DFT results

Calculations on La3Ni4Ga2(010) surface (space group C2/m, No. 12) (8.4 Å film) with DFT-PBEsol yield a density of states within about 0.2 eV of the Fermi level of 0.832 states/eV per atom.